Simulation summary

Task: estimate the HSE06 result for Ta2MnVPt4 (Cmmm).
Answer: energy of mixing from TaMnPt2 and TaVPt2 in the I4/mmm structure -0.503 meV/atom, Poisson's ratio (Hill average) 0.299, longitudinal speed of sound in a polycrystal 4.652 km/s, transverse speed of sound in a polycrystal 2.493 km/s and elastic Debye temperature 333.6 K